Simulation summary

According to PBEsol, tetragonal Al₄NPAs₂ in P-4m2 has a bulk modulus of 93 GPa.